{"formula": "orthorhombic CaTiO3", "sg": "Pnma", "case": "(121) surface", "xc": "HSE06, as a correction to r2SCAN", "ionization energy (HSE06) [eV]": 7.51, "E_vac − EC (HSE06) [eV]": 3.58}
{"formula": "barium magnesium oxide BaMgO2", "sg": "P3_121", "case": "(01-12) surface", "xc": "HSE06, as a correction to r2SCAN", "ionization energy (HSE06) [eV]": 5.88, "E_vac − EC (HSE06) [eV]": 1.17}
{"formula": "gold indium oxide AuIn3O6", "sg": "P-1", "case": "(110) surface", "xc": "HSE06, as a correction to r2SCAN", "ionization energy (HSE06) [eV]": 7.18, "E_vac − EC (HSE06) [eV]": 4.60}